crystal & space group & case & method & remark & result \\
\hline
Mo3Se4 & R-3 & - & DFT-r2SCAN & - & vibrational free energy (50 K) 31 meV/atom; vibrational free energy (100 K) 27 meV/atom; vibrational free energy (200 K) 8 meV/atom; vibrational free energy (298 K) -22 meV/atom; vibrational free energy (600 K) -157 meV/atom; vibrational free energy (1000 K) -396 meV/atom \\
AuSb2S2 & P21/m & negative charge carriers (e⁻) & HSE06 + spin-orbit coupling & - & Seebeck coefficient at 600 K (doping 1e+18 per cm³) 3 μV/K; Seebeck coefficient at 600 K (doping 1e+19 per cm³) 3 μV/K; Seebeck coefficient at 600 K (doping 1e+20 per cm³) 3 μV/K; Seebeck coefficient at 600 K (doping 1e+21 per cm³) 2 μV/K \\
Ba4MnSn3O12 & Im-3m & - & r²SCAN+U & - & mean on site force constant (Ba) 125 N/m; mean on site force constant (Mn) 301 N/m; mean on site force constant (Sn) 404 N/m; mean on site force constant (O) 161 N/m \\
Sc2Ti2O7 & C2/m & Ti 2p3/2 photoelectron line & DFT-HSE06 & - & binding energy from the valence band top 454.46 eV \\
P2TeS6 & R3 & - & r²SCAN+rVV10 and r²SCAN & - & electron Frohlich coupling 2.51; electron polaron binding 73 meV; electron polaron mass 3.1 m_e; hole Frohlich coupling 2.54; hole polaron binding 76 meV; hole polaron mass 3.4 m_e \\
wurtzite BP & P63mc & at 300 K & DFT-r2SCAN & - & frequency below which heat is carried in 100 nm grains (50%) 282 cm-1; frequency below which heat is carried in 100 nm grains (90%) 393 cm-1 \\
Mg2GeO4 & Fd-3m & - & DFT-r2SCAN & - & rms displacement along one axis at 298 K (Mg) 0.065 Å; rms displacement along one axis at 298 K (Ge) 0.053 Å; rms displacement along one axis at 298 K (O) 0.065 Å \\
Ca2ZnSbN & P4/mmm & hole carriers & HSE06 + spin-orbit coupling & - & Seebeck coefficient at 600 K (doping 1e+18 per cm³) 25 μV/K; Seebeck coefficient at 600 K (doping 1e+19 per cm³) 25 μV/K; Seebeck coefficient at 600 K (doping 1e+20 per cm³) 29 μV/K; Seebeck coefficient at 600 K (doping 1e+21 per cm³) 31 μV/K \\
K2Se2 & P-62m & - & DFT-HSE06 & - & electronic permittivity 3.36; refractive index 1.83; birefringence 0.384; reflectance below the gap 0.087; electronic polarisability 14.2 Å³ per formula unit \\
ordered Hg0.5Zn0.5Se & P-4m2 & - & r²SCAN + spin-orbit coupling & The undoped crystal's own electrons and holes change the coefficient by 10 μV/K or more up to 10¹⁸ per cm³ at 600 K and up to 10¹⁹ at 900 K, and the second set's often at heavier doping and lower temperature too. Those values, of which some even have their sign reversed, hang on the gap, and on giving electrons and holes the same relaxation time. r2SCAN usually makes a gap too narrow. HSE06 gives these bands a gap of 0.79 eV & undoped carriers of each sign (300 K) 3.6e+15 per cm³; undoped carriers of each sign (600 K) 2.9e+17 per cm³; undoped carriers of each sign (900 K) 1.8e+18 per cm³ \\
Ca2LaTaO6 & Pc & - & DFT-r2SCAN & - & computed least direct gap with spin-orbit coupling 4.69 eV \\
ordered Cd0.75Zn0.25Te & P-43m & negative charge carriers (e⁻) & PBEsol on HSE06 bands + spin-orbit coupling & - & density of states mass of all valleys at 300 K 0.10 m_e; effective density of states at 300 K 0.084 ×10¹⁹ per cm³; modelled Seebeck coefficient at 1e18 per cm3 at 300 K -200 μV/K; modelled highest power factor at 300 K 9.6 μW/(cm K²); electronic permittivity 7.20; static permittivity 10.1 \\